GW (G₀W₀@PBE) run on InScNP (P3m1), +0.75% biaxial strain in the (0001) plane finished: theoretical minimum direct band gap = 1.825 eV